Simulation summary

r2SCAN predicts that tetragonal thallium indium ditelluride in I4/mcm has a longitudinal sound velocity of 2.42 km/s, a transverse acoustic velocity of 1.37 km/s and a Debye temperature of 139 K. As measured, it has a Debye temperature of 148 K (TlSe type).
r2SCAN predicts that Mg3Cd in P63/mmc has a longitudinal sound velocity of 4.71 km/s, a transverse acoustic velocity of 2.67 km/s and a Debye temperature of 318 K. Experiment gives Mg3Cd (P63/mmc) a Debye temperature of 290 K (measured at about half the Debye temperature).